Relaxed structures from a DFT study of the reaction HCHO* → CH2* + O* on Mo(110) precovered with 10.7 O per nm²

They can include metastable forms and reference structures, such as a clean host or a free molecule. Learned potentials proposed many of the starting structures, and made any amorphous part.

A slab (Mo64O12), relaxed in rev-vdW-DF2 with the first 32 atoms held:
76
Lattice="10.9074 0 0 -3.6358 10.2836 0 0 0 22.5" pbc="T T F"
Mo 0 0 6
Mo 2.727 0 6
Mo 5.454 0 6
Mo 8.181 0 6
Mo -0.909 2.571 6
Mo 1.818 2.571 6
Mo 4.545 2.571 6
Mo 7.272 2.571 6
Mo -1.818 5.142 6
Mo 0.909 5.142 6
Mo 3.636 5.142 6
Mo 6.363 5.142 6
Mo -2.727 7.713 6
Mo 0 7.713 6
Mo 2.727 7.713 6
Mo 5.454 7.713 6
Mo 0.909 1.285 8.226
Mo 3.636 1.285 8.226
Mo 6.363 1.285 8.226
Mo 9.089 1.285 8.226
Mo 0 3.856 8.226
Mo 2.727 3.856 8.226
Mo 5.454 3.856 8.226
Mo 8.181 3.856 8.226
Mo -0.909 6.427 8.226
Mo 1.818 6.427 8.226
Mo 4.545 6.427 8.226
Mo 7.272 6.427 8.226
Mo -1.818 8.998 8.226
Mo 0.909 8.998 8.226
Mo 3.636 8.998 8.226
Mo 6.363 8.998 8.226
Mo 4.56 2.543 10.415
Mo 6.371 5.115 10.44
Mo 0.007 0 10.486
Mo -0.888 2.56 10.461
Mo 1.824 2.572 10.476
Mo 7.298 2.558 10.459
Mo -1.8 5.124 10.462
Mo 0.951 5.119 10.474
Mo 3.67 5.106 10.451
Mo -2.707 7.702 10.468
Mo 0.034 7.693 10.492
Mo 2.768 7.683 10.491
Mo 5.487 7.677 10.502
Mo -0.897 10.275 10.481
Mo 1.848 10.274 10.483
Mo 4.571 10.267 10.483
Mo 2.833 3.721 12.643
Mo 5.487 3.787 12.645
Mo 8.224 3.844 12.566
Mo -0.766 6.418 12.649
Mo 0.926 1.22 12.725
Mo 3.661 1.186 12.654
Mo 6.33 1.23 12.676
Mo 2.047 6.331 12.735
Mo 4.696 6.346 12.683
Mo 7.482 6.432 12.719
Mo 1.015 8.912 12.729
Mo 3.741 8.921 12.732
Mo -1.722 8.955 12.736
Mo 6.479 8.967 12.736
Mo 9.059 1.272 12.76
Mo 0.007 3.851 12.75
O 1.438 2.92 13.843
O 6.164 5.279 13.806
O 0.561 5.474 13.849
O 2.284 0.327 13.897
O 4.96 0.305 13.88
O 7.648 0.329 13.893
O 10.399 0.329 13.92
O 9.431 2.979 13.882
O 5.06 7.939 13.874
O -0.407 7.985 13.893
O 2.341 7.952 13.906
O 7.803 8.007 13.935
